Calculated properties

HSE06 hybrid DFT predicts that TlFeCl3F (#6) has a volume of 30.3 Å³/atom.
HSE06 hybrid DFT predicts that RbBaI3 (#63) has a computed band gap of 4.65 eV.
r2SCAN+rVV10 gives Ba2MgSb2 (#72) a net magnetic moment of 0.00 μB/atom.
r2SCAN+U gives NiAlCrO4 (#91) a density of 4.92 g/cm³ and an energy above competing phases of -3 meV/atom.
r2SCAN+U predicts that LiNi2FeO4 (#123) has a net magnetic moment of 0.00 μB/atom.
r2SCAN meta-GGA predicts that Mn2V2O9 (#12) has a largest atomic moment of 2.28 μB, a magnetisation of 0.00 T and a lead of parallel spins over the best other order of -30 meV per magnetic atom.
r2SCAN meta-GGA gives Y2HfWO8 (#5) a net magnetic moment of 0.00 μB/atom.
DFT (PBE) gives LiTmS2 (R-3m) (remark: 4f levels left out) a computed band gap of 2.06 eV.
PBE0 predicts that BeCO3 (beryllium carbonate) (#40) has a volume of 10.2 Å³/atom.
r2SCAN+rVV10 gives NaBaAu2Sb2 (#164) a volume of 27.4 Å³/atom.
r2SCAN+U gives OsVF6 (#2) a largest atomic moment of 1.70 μB and a magnetisation of 0.12 T.
HSE06 hybrid DFT predicts that ZrTiN2Cl2 (#11) has a computed least direct gap of 2.24 eV.